Computed values

Br10Cl2Cs3Ir2Rb [Pmm2], external pressure of 2 GPa | PBEsol | calculated band gap: 0.0 eV
As6MoTaW4 [P3m1], uniaxial [0001] strain of -1.6% | PBEsol | D(E) averaged from about 0.4 eV below to about 0.4 eV above EF: 0.970 states/eV per atom | strain-induced change in total energy: 3.411 meV atom⁻¹ | σ (uniaxial, tension positive): -3.752 GPa
Al6As2PSb3 [Cm] | PET-MAD-S 1.6 (machine-learned potential) | B0: 60 GPa
GaIO6Pb [P312] | r2SCAN | me*: 0.50 m₀
AlBaCaO6Ru [F-43m] | PBEsol (remark: not the ground state) | net spin moment: 0.3 Bohr magnetons per atom
Ta2Co2AlAs [Ama2] | MACE-MPA-0 (machine-learned potential) | G_VRH: 48.87 GPa | Hill Young's modulus EH: 135.4 GPa | Γ-point frequency of the computational cell's topmost phonon branch: 310.2 cm-1 | ΔE vs. I-42d order: 13.77 meV atom⁻¹ | νH: 0.385 | longitudinal sound velocity vl (polycrystalline): 5.051 km/s
MoPF6 [R-3] | r2SCAN50 | maximum spin magnetic moment on a single atom: 2.668 μ_B | median energy of optical transitions: 14.15 eV
CdMg2S4Zn [Cm], external pressure of 1.5 GPa | ωB97X | calculated smallest direct gap: 7.984 eV